Calculated properties

Within PET-OMat-S (machine-learned potential), orthorhombic Ru4Cu3Ag2 in Imm2 is found to have an enthalpy of formation of 0.38 eV/atom.